First-principles data

Formula & System & Functional & Remark & Result \\
\hline
chlorine-passivated (2×1) reconstruction of the silicon (001) surface, outside the reaction site & reaction SiH2Cl2(g) → SiHCl2* + H* (dissociative adsorption) at the two atoms of one dimer (bare Si and bare Si), 2.36 nm² surface cell & transition-state theory on HSE06-D3(BJ)//r²SCAN+rVV10 & r2SCAN+rVV10 missed its lab check on barriers & log10 of the rate in s⁻¹ per unoccupied site for gas-phase reactant at 1 Torr crossing the barrier at 400 °C 3.9; log10 of the rate in s⁻¹ per unoccupied site for gas-phase reactant at 1 Torr crossing the barrier at 600 °C 3.3; log10 of the rate in s⁻¹ per unoccupied site for gas-phase reactant at 1 Torr crossing the barrier at 800 °C 3.0; log10 of the rate in s⁻¹ per unoccupied site for gas-phase reactant at 1 Torr crossing the barrier at 1000 °C 2.8; log10 of the rate constant in s⁻¹ from the adsorbed state at 400 °C 9.6; log10 of the rate constant in s⁻¹ from the adsorbed state at 600 °C 10.2 \\
α-cristobalite SiO2(101) with 4.9 single silanols per nm² & etch step (*O)SiF3 + H2O(g) → *OH + SiF3(OH)(g) (H2O breaking the last Si-O back bond; once the site has reacted with 2 HF), 1.63 nm² cell & transition-state theory on ωB97M-V//r²SCAN+rVV10 with a CCSD(T) cluster correction & r2SCAN+rVV10 missed its lab check on barriers & base-10 logarithm of the forward rate per unoccupied site in s⁻¹, from the gas at 1 Torr, 25 °C -13.0; base-10 logarithm of the forward rate per unoccupied site in s⁻¹, from the gas at 1 Torr, 250 °C -6.8; base-10 logarithm of the forward rate per unoccupied site in s⁻¹, from the gas at 1 Torr, 600 °C -3.3; log10 of the rate constant (s⁻¹) from the adsorbed state at 25 °C -11.0; log10 of the rate constant (s⁻¹) from the adsorbed state at 250 °C -0.9; log10 of the rate constant (s⁻¹) from the adsorbed state at 600 °C 4.5 \\
hydrogen-passivated (2×1) reconstruction of the silicon (001) surface, outside the reaction site & reaction H2O(g) → OH* + H* (dissociative adsorption; OH goes to the Si atom and H to the Ge atom) at the two atoms of one dimer (bare Si and bare Ge), 2.36 nm² surface cell & transition-state theory on ωB97M-V//r²SCAN+rVV10 with a CCSD(T) cluster correction & r2SCAN+rVV10 missed its lab check on barriers & log10 of the rate in s⁻¹ per unoccupied site for gas-phase reactant at 1 Torr crossing the barrier at 400 °C 4.6; log10 of the rate in s⁻¹ per unoccupied site for gas-phase reactant at 1 Torr crossing the barrier at 600 °C 4.1; log10 of the rate in s⁻¹ per unoccupied site for gas-phase reactant at 1 Torr crossing the barrier at 800 °C 3.8; log10 of the rate in s⁻¹ per unoccupied site for gas-phase reactant at 1 Torr crossing the barrier at 1000 °C 3.7; log10 of the rate constant in s⁻¹ from the adsorbed state at 400 °C 9.8; log10 of the rate constant in s⁻¹ from the adsorbed state at 600 °C 10.4 \\
β-phase Si$_3$N$_4$ (0001) surface functionalized with NH$_2$ at 6.0 groups/nm² and NH at 6.0 groups/nm² & etch step (*N)SiF3 + MeOH(g) → *NH + SiF3(OCH3)(g) (MeOH breaking the last Si-N back bond; once the site has reacted with 2 HF; the site also has a dative bond), 1.50 nm² surface cell & transition-state theory on RPBE//r²SCAN+rVV10 & r2SCAN+rVV10 missed its lab check on barriers; the reference surface relaxed to a lower form & log10 of the forward rate per vacant site (s⁻¹) from the gas at a reactant partial pressure of 1 Torr and 25 °C -17.8; log10 of the forward rate per vacant site (s⁻¹) from the gas at a reactant partial pressure of 1 Torr and 250 °C -9.8; log10 of the forward rate per vacant site (s⁻¹) from the gas at a reactant partial pressure of 1 Torr and 600 °C -5.4 \\